Computed values

We ran PET-OMat-S (machine-learned potential) on Ru13Sn3 (space group Pm-3m) (remark: without LO-TO splitting) and found that its highest Γ-point phonon frequency is 220 cm⁻¹.